{"formula": "PdSnSi22O48", "sg": "C2/m", "xc": "r2SCAN0", "magnetization M [μ_B/atom]": 0.00}